{"compound": "diamond cubic Si", "space_group": "Fd-3m", "system": "Pt on Si's site, charge -1, spin 1/2, about C1 symmetry, nucleus: Si with 1 Pt at 2.31 Å and 3 Si at 2.31 to 2.41 Å, 2.31 Å from the atom with the most spin", "method": "DD-PBE0 on HSE06 geometries", "remark": "not the lowest state that a search found; the ground state is unsure; rough, as it's sensitive to the k-mesh; the isotropic part lacks core polarization", "²⁹Si a_iso [MHz]": 21.2, "²⁹Si anisotropic HFCC A_aniso (A∥ = A_iso + 2A_aniso) [MHz]": 1.32}